First-principles data

- La1 Ni1 S3 Sc1 (010) [P2₁/m, monoclinic], 5.6 Å slab: GGA-PBEsol (remark: doubtful: the gap is so narrow that the bands may be crossed or inverted) computed band gap 0.06 eV
- Rh2AgSn2, (100) film, about 11 Å thick (on the ordered crystal's own axes), with Co for the outermost Rh: HSE density of states within about 0.2 eV of the Fermi energy 0.260 states/eV per atom, DOS spin polarization near EF -11.04 %, largest atomic spin magnetic moment 1.918 μB
- ordered CdS₀.₇₅Te₀.₂₅ [Cm, monoclinic]: GGA-PBEsol volume per atom 26.9 Å³/atom
- Al1 B1 Ni3 Y1 [P6/mmm, hexagonal], neutral Ni vacancy (VNi), 36-atom supercell, elemental reference states: HSE (remark: doubtful: it includes the strain energy of another functional's geometry) energy of formation 2.01 eV
- In3 Te8 Y3 Zr1 [R3̄m, rhombohedral], neutral Zr antisite on the In site (ZrIn), 30-atom supercell: MS0 (remark: doubtful: the moment doesn't fit the electron count, so bands are partly filled on this k-mesh) total magnetization of the cell 1.946 μB, largest atomic spin magnetic moment 1.139 μB
- anti-rutile Ti₂N, Ce substituting for Ti (CeTi), with 6.25% cerium: PBEsol+SOC density of states within about 0.4 eV of the Fermi energy 0.706 states/eV per atom
- Pt1 Se4 Te1 [C2/m, monoclinic], 2D sheet, N = 2 layers: LDA computed minimum direct energy gap 0.306 eV
- B1 Pt2 Rh4 Sc2 [I4/mmm, tetragonal]: HSE density of states within about 0.4 eV of the Fermi energy 0.518 states/eV per atom
- Ir1 Sb1 Te1 (001) [P2₁3, cubic], 9.6 Å slab: N12-SX computed band gap 0.68 eV
- Fe1 Ge1 Hf1 [P4/nmm, tetragonal]: r2SCAN+rVV10 volume per atom 15.5 Å³/atom
- Ba1 Ca1 La1 [P4/nmm, tetragonal], neutral La vacancy (VLa), 24-atom supercell, elemental reference states: r²SCAN energy of formation 1.29 eV
- Hf1 Se4 Te1 [C2/m, monoclinic], 2D sheet, layer number N = 1: TASK E_vac − E_CBM 4.16 eV
- Ga3 Ni4 Si1 Y2 [P4̄m2, tetragonal], neutral Ga antisite on the Ni site (GaNi) (site 1 of 3), 30-atom supercell: r²SCAN density of states within about 0.4 eV of the Fermi energy 0.541 states/eV per atom
- Al4 Co3 Cu1 (110) [P2/m, monoclinic], 6.9 Å slab: r2SCAN+rVV10 density of states within about 0.2 eV of the Fermi energy 0.609 states/eV per atom
- Al1 Cl5 H2 [P1, triclinic]: LDA me* 0.55 m_e
- ordered Ga₀.₂₅Al₀.₇₅As₀.₇₅Sb₀.₂₅ [Pmm2, orthorhombic], neutral As antisite on the Ga site (AsGa), 32-atom supercell, elemental reference states: SevenNet-l3i5 (machine-learned potential) energy of formation 1.16 eV